Calculated properties

r2SCAN+rVV10 shifted to the HSE06 gap predicts that La2TeS2 [Immm] has a RI (long-wavelength limit) of 2.36, a high-frequency relative permittivity of 5.59, a n at 589 nm of 2.55, a Δn(λ → ∞) of 0.213, a Δn(589 nm) of 0.308 and an Abbe number of 8.5.
r2SCAN shifted to the HSE06 gap gives the strontium silver phosphide SrAgP [P63/mmc] a RI (long-wavelength limit) of 3.22, a high-frequency relative permittivity of 10.4, a n at 589 nm of 3.76, a Δn(λ → ∞) of 0.534, a Δn(589 nm) of 0.562 and an absorption threshold for vertical transitions at α = 1 μm⁻¹ of 0.93 eV.
r2SCAN shifted to the HSE06 gap predicts that K2C2 [I41/acd] has a RI (long-wavelength limit) of 1.58, a high-frequency relative permittivity of 2.49, a n at 589 nm of 1.61, a Δn(λ → ∞) of 0.084, a Δn(589 nm) of 0.095 and an Abbe number of 28.
r2SCAN+rVV10 shifted to the HSE06 gap predicts that the gallium neptunium chloride GaNpCl4 [R-3m] has a RI (long-wavelength limit) of 1.92, a high-frequency relative permittivity of 3.71, a n at 589 nm of 1.97, a Δn(λ → ∞) of 0.026, a Δn(589 nm) of 0.027 and an Abbe number of 28.
r2SCAN+rVV10 shifted to the HSE06 gap predicts that AgMn(IO3)4 [P-1] has a RI (long-wavelength limit) of 2.08, a high-frequency relative permittivity of 4.32, a n at 589 nm of 2.13, a Δn(λ → ∞) of 0.112, a Δn(589 nm) of 0.122 and an Abbe number of 26.
r2SCAN shifted to the HSE06 gap gives Na3Rh2PuS6 [C2/m] a RI (long-wavelength limit) of 2.87, a high-frequency relative permittivity of 8.23, a n at 589 nm of 2.81, a Δn(λ → ∞) of 0.568, a Δn(589 nm) of 0.367 and an absorption threshold for vertical transitions at α = 1 μm⁻¹ of 1.76 eV.
r2SCAN+rVV10 shifted to the HSE06 gap predicts that GeH3SCl3 [Cm] has a RI (long-wavelength limit) of 2.02, a high-frequency relative permittivity of 4.06, a n at 589 nm of 2.14, a Δn(λ → ∞) of 0.055, a Δn(589 nm) of 0.072 and an absorption threshold for vertical transitions at α = 1 μm⁻¹ of 2.76 eV.
r2SCAN shifted to the HSE06 gap predicts that the silver gallium vanadium oxide AgGa2VO6 [C2/c] has a RI (long-wavelength limit) of 1.95, a high-frequency relative permittivity of 3.81, a n at 589 nm of 2.01, a Δn(λ → ∞) of 0.059, a Δn(589 nm) of 0.070 and an Abbe number of 22.
r2SCAN shifted to the HSE06 gap gives the potassium cadmium neptunium oxide K4CdNp3O12 [Im-3m] a RI (long-wavelength limit) of 2.04, a high-frequency relative permittivity of 4.15, a n at 589 nm of 2.10, an Abbe number of 23, an absorption threshold for vertical transitions at α = 1 μm⁻¹ of 4.26 eV and a theoretical offset of the absorption onset above the band gap of 0.83 eV.
r2SCAN+rVV10 shifted to the HSE06 gap gives GeF2 [Pnma] a RI (long-wavelength limit) of 1.74, a high-frequency relative permittivity of 3.01, a n at 589 nm of 1.77, a Δn(λ → ∞) of 0.078, a Δn(589 nm) of 0.093 and an Abbe number of 28.
r2SCAN+U shifted to the HSE06 gap gives Fe4OF7 [Cmc21] a RI (long-wavelength limit) of 1.69, a high-frequency relative permittivity of 2.86, a n at 589 nm of 1.77, a Δn(λ → ∞) of 0.182, a Δn(589 nm) of 0.248 and an absorption threshold for vertical transitions at α = 1 μm⁻¹ of 2.22 eV.
r2SCAN shifted to the HSE06 gap predicts that the bismuth scandium ruthenium oxide BiSc2RuO8 [Cmmm] has a RI (long-wavelength limit) of 2.69, a high-frequency relative permittivity of 7.22, a n at 589 nm of 2.98, a Δn(λ → ∞) of 0.607, a Δn(589 nm) of 0.896 and an absorption threshold for vertical transitions at α = 1 μm⁻¹ of 1.56 eV.
r2SCAN+rVV10 shifted to the HSE06 gap predicts that CH3NH3SnI3 [Pm] has a RI (long-wavelength limit) of 2.68, a high-frequency relative permittivity of 7.18, a n at 589 nm of 2.98, a Δn(λ → ∞) of 0.207, a Δn(589 nm) of 0.078 and an absorption threshold for vertical transitions at α = 1 μm⁻¹ of 0.86 eV.
r2SCAN shifted to the HSE06 gap predicts that LiHSeO3 [P212121] has a RI (long-wavelength limit) of 1.69, a high-frequency relative permittivity of 2.86, a n at 589 nm of 1.71, a Δn(λ → ∞) of 0.121, a Δn(589 nm) of 0.130 and an Abbe number of 42.
r2SCAN+rVV10 shifted to the HSE06 gap gives K4BiNp3S8 [R-3m] a RI (long-wavelength limit) of 2.45, a high-frequency relative permittivity of 6.00, a n at 589 nm of 2.42, a Δn(λ → ∞) of 0.358, a Δn(589 nm) of 0.088 and an absorption threshold for vertical transitions at α = 1 μm⁻¹ of 1.65 eV.
r2SCAN+rVV10 shifted to the HSE06 gap gives C14H20N2NaO2P [Cc] a RI (long-wavelength limit) of 1.72, a high-frequency relative permittivity of 2.94, a n at 589 nm of 1.77, a Δn(λ → ∞) of 0.177, a Δn(589 nm) of 0.225 and an Abbe number of 15.
r2SCAN+rVV10 shifted to the HSE06 gap predicts that LaTe2O5Br [I4/mmm] has a RI (long-wavelength limit) of 2.37, a high-frequency relative permittivity of 5.64, a n at 589 nm of 2.48, a Δn(λ → ∞) of 0.203, a Δn(589 nm) of 0.233 and an Abbe number of 17.
r2SCAN+rVV10 shifted to the HSE06 gap predicts that LiCePo2 [R-3m] has a RI (long-wavelength limit) of 2.91, a high-frequency relative permittivity of 8.47, a n at 589 nm of 3.57, a Δn(λ → ∞) of 0.104, a Δn(589 nm) of 0.219 and an absorption threshold for vertical transitions at α = 1 μm⁻¹ of 1.99 eV.
r2SCAN+U shifted to the HSE06 gap predicts that TlU(AsO4)2 [P-3m1] has a RI (long-wavelength limit) of 1.82, a high-frequency relative permittivity of 3.33, a n at 589 nm of 1.87, a Δn(λ → ∞) of 0.061, a Δn(589 nm) of 0.064 and an Abbe number of 26.
r2SCAN shifted to the HSE06 gap gives CmHO [F-43m] a RI (long-wavelength limit) of 2.23, a high-frequency relative permittivity of 4.99, a n at 589 nm of 2.32, an Abbe number of 19, an absorption threshold for vertical transitions at α = 1 μm⁻¹ of 4.02 eV and a theoretical offset of the absorption onset above the band gap of 0.40 eV.
r2SCAN shifted to the HSE06 gap gives Li10N3Cl [P-6m2] a RI (long-wavelength limit) of 2.00, a high-frequency relative permittivity of 4.01, a n at 589 nm of 2.15, a Δn(λ → ∞) of 0.012, a Δn(589 nm) of 0.004 and an absorption threshold for vertical transitions at α = 1 μm⁻¹ of 2.98 eV.
r2SCAN shifted to the HSE06 gap gives CsNS2O4F2 [P21/c] a RI (long-wavelength limit) of 1.53, a high-frequency relative permittivity of 2.34, a n at 589 nm of 1.54, a Δn(λ → ∞) of 0.022, a Δn(589 nm) of 0.022 and an Abbe number of 72.
r2SCAN+rVV10 shifted to the HSE06 gap gives CsPbAsCl6 [P312] a RI (long-wavelength limit) of 1.89, a high-frequency relative permittivity of 3.58, a n at 589 nm of 1.96, a Δn(λ → ∞) of 0.029, a Δn(589 nm) of 0.035 and an Abbe number of 17.
r2SCAN+rVV10 shifted to the HSE06 gap predicts that the mercury bromide HgBr [I4/mmm] has a RI (long-wavelength limit) of 2.41, a high-frequency relative permittivity of 5.79, a n at 589 nm of 2.59, a Δn(λ → ∞) of 0.661, a Δn(589 nm) of 0.867 and an Abbe number of 9.5. In experiments on it, the refractive index is 2.12 (β, tetragonal, in the basal plane).
r2SCAN shifted to the HSE06 gap gives K3LiPtO4 [C2/c] a RI (long-wavelength limit) of 2.03, a high-frequency relative permittivity of 4.12, a n at 589 nm of 2.14, a Δn(λ → ∞) of 0.357, a Δn(589 nm) of 0.556 and an absorption threshold for vertical transitions at α = 1 μm⁻¹ of 1.53 eV.
r2SCAN+rVV10 shifted to the HSE06 gap gives Tl3Re2OBr10 [I4/mmm] a RI (long-wavelength limit) of 2.43, a high-frequency relative permittivity of 5.90, a n at 589 nm of 2.84, a Δn(λ → ∞) of 0.269, a Δn(589 nm) of 0.605 and an absorption threshold for vertical transitions at α = 1 μm⁻¹ of 1.47 eV.
r2SCAN+rVV10 shifted to the HSE06 gap predicts that Ag(C6H4N2)2(NO3) [C2] has a RI (long-wavelength limit) of 1.80, a high-frequency relative permittivity of 3.25, a n at 589 nm of 1.85, a Δn(λ → ∞) of 0.378, a Δn(589 nm) of 0.415 and an Abbe number of 24.
r2SCAN shifted to the HSE06 gap predicts that LaZrSbO6 [P-31c] has a RI (long-wavelength limit) of 1.92, a high-frequency relative permittivity of 3.67, a n at 589 nm of 1.95, a Δn(λ → ∞) of 0.069, a Δn(589 nm) of 0.074 and an Abbe number of 42.
r2SCAN shifted to the HSE06 gap predicts that the calcium scandium hafnium sulfide CaSc2HfS6 [R3] has a RI (long-wavelength limit) of 2.55, a high-frequency relative permittivity of 6.49, a n at 589 nm of 2.77, a Δn(λ → ∞) of 0.009, a Δn(589 nm) of 0.027 and an Abbe number of 8.0.
r2SCAN shifted to the HSE06 gap predicts that Cs2Hg(NO3)2 [C2/m] has a RI (long-wavelength limit) of 1.68, a high-frequency relative permittivity of 2.83, a n at 589 nm of 1.72, a Δn(λ → ∞) of 0.215, a Δn(589 nm) of 0.242 and an Abbe number of 26.
r2SCAN+rVV10 shifted to the HSE06 gap predicts that the ytterbium yttrium chloride YbYCl6 [C2] has a RI (long-wavelength limit) of 1.69, a high-frequency relative permittivity of 2.84, a n at 589 nm of 1.71, a Δn(λ → ∞) of 0.028, a Δn(589 nm) of 0.031 and an Abbe number of 30.
r2SCAN+U shifted to the HSE06 gap gives NiCoCm2O6 [R-3] a RI (long-wavelength limit) of 2.93, a high-frequency relative permittivity of 8.58, a n at 589 nm of 4.66, a Δn(λ → ∞) of 0.062, a Δn(589 nm) of 0.231 and an absorption threshold for vertical transitions at α = 1 μm⁻¹ of 1.94 eV.